Calculated properties

| crystal | symmetry | system | method | remark | electron effective mass m* [m_e] |
|---|---|---|---|---|---|
| Ca₂TiSnO₆ | P4/mmm | at 9 gigapascals | DFT (PBE) | - | 0.62 |
| Sn₃CO₈ | C2 | - | DFT (PBEsol) | - | 0.32 |
| KBiZr₂O₆ | C2/m | -0.75% biaxial strain parallel to (010) | DFT (PBE) | - | 1.37 |
| ordered Ca₀.₅Sr₀.₅SnO₃ | P4/mmm | at 3 gigapascals | BLYP | - | 0.18 |
| MgGeO₃ | Cm | -0.5% strain applied along the [100] axis | DFT (PBEsol) | - | 0.23 |
| rhombohedral BiAlO₃ | - | +1.2% strain applied along the [0001] axis | vdW-DF2 | - | 0.42 |
| ordered AlP₀.₇₅As₀.₂₅ | I-42m | +1% (001) biaxial strain, out-of-plane dimension fixed | rSCAN | - | 0.31 |
| In₃Se₂S | Cm | +2% (100) biaxial strain, out-of-plane dimension fixed | DFT (LDA) | doubtful: the gap is so narrow that the bands may be inverted | 0.06 |
| WTeO₆ | P4mm | - | revPBE | - | 0.30 |
| corundum-type Rh₂O₃ | - | +1% biaxial strain parallel to (10-10) | DFT (PBE) | - | 2.51 |
| Ga₂AlPAs₂ | Pm | +1% biaxial strain parallel to (001) | PBE+D3(BJ) | - | 0.17 |
| BaFe2TiO6 | R3 | - | DFT (PBEsol) | doubtful | 5.10 |